At the DFT (PBEsol) level, a neutral missing Cl atom in RbBrCl2 (space group R-3m) (48-atom cell, from the pure elements) shows a defect formation energy of 1.4 eV.